Simulation summary

With HSE06, we obtain for In3Al3Sb2P2As2 in Cm (remark: doubtful: it includes the strain energy of another functional's geometry) an In3Al3P4As2–In3Al3Sb4As2 mixing energy (Cm endmembers as reference) of 10.86 meV per atom.